AlI on the Al/Cu-terminated η2-CuAl(001) surface, with a the longest and b the shortest cell axis by detailed balance with unit sticking on rev-vdW-DF2 (remark: this method missed its lab check on binding energies) -> log₁₀ of the desorption rate coefficient in s⁻¹ at 200 °C -5.6, log₁₀ of the desorption rate coefficient in s⁻¹ at 300 °C -1.9, log₁₀ of the desorption rate coefficient in s⁻¹ at 400 °C 0.7
adsorbed CH3NCHC(CH2)OH on Ni–Si-terminated NiSi(010) (lattice constants ordered b < a < c) by detailed balance with unit sticking on rev-vdW-DF2 (remark: this method missed its lab check on binding energies) -> log₁₀ of the desorption rate coefficient in s⁻¹ at 200 °C -9.3, log₁₀ of the desorption rate coefficient in s⁻¹ at 300 °C -4.3, log₁₀ of the desorption rate coefficient in s⁻¹ at 400 °C -0.8
CpAl(CH3CH(CH2)CH3)2 on Al/Ru-terminated RuAl(110) by detailed balance with unit sticking on rev-vdW-DF2 (remark: this method missed its lab check on binding energies; an adsorbate's ring lies on the surface, and has nearly left its metal) -> log₁₀ of the desorption rate coefficient in s⁻¹ at 200 °C -16.1, log₁₀ of the desorption rate coefficient in s⁻¹ at 300 °C -9.5, log₁₀ of the desorption rate coefficient in s⁻¹ at 400 °C -4.9
SiCl2F2 adsorbate on the Si termination of HfSi(210) (axis convention b < c < a) by detailed balance with unit sticking on optB88-vdW//rev-vdW-DF2 (remark: the same calculation in rev-vdW-DF2 missed its lab check on binding energies) -> log₁₀ of the desorption rate coefficient in s⁻¹ at 200 °C 10.2, log₁₀ of the desorption rate coefficient in s⁻¹ at 300 °C 11.2, log₁₀ of the desorption rate coefficient in s⁻¹ at 400 °C 11.8
AlClI2 on Al-terminated NiAl(100) by detailed balance with unit sticking on optB88-vdW//rev-vdW-DF2 (remark: the same calculation in rev-vdW-DF2 missed its lab check on binding energies; some starts fell apart, so it may be short-lived) -> log₁₀ of the desorption rate coefficient in s⁻¹ at 200 °C -15.1, log₁₀ of the desorption rate coefficient in s⁻¹ at 300 °C -9.6, log₁₀ of the desorption rate coefficient in s⁻¹ at 400 °C -5.7
HCHO adsorbed on Al-terminated Ni2Al3(10-11) by detailed balance with unit sticking on rev-vdW-DF2 (remark: this method missed its lab check on binding energies) -> log₁₀ of the desorption rate coefficient in s⁻¹ at 200 °C -9.5, log₁₀ of the desorption rate coefficient in s⁻¹ at 300 °C -4.8, log₁₀ of the desorption rate coefficient in s⁻¹ at 400 °C -1.6
Ir(C2H4)2Cp adsorbed on Ir(100) by detailed balance with unit sticking on rev-vdW-DF2 (remark: this method missed its lab check on binding energies) -> log₁₀ of the desorption rate coefficient in s⁻¹ at 200 °C 0.5, log₁₀ of the desorption rate coefficient in s⁻¹ at 300 °C 3.5, log₁₀ of the desorption rate coefficient in s⁻¹ at 400 °C 5.5
AlH(N(CH3)2)2 adsorbed on Al-terminated D023-ZrAl3(110) by detailed balance with unit sticking on r2SCAN+rVV10//rev-vdW-DF2 (remark: the same calculation in rev-vdW-DF2 missed its lab check on binding energies) -> log₁₀ of the desorption rate coefficient in s⁻¹ at 200 °C -14.6, log₁₀ of the desorption rate coefficient in s⁻¹ at 300 °C -8.6, log₁₀ of the desorption rate coefficient in s⁻¹ at 400 °C -4.5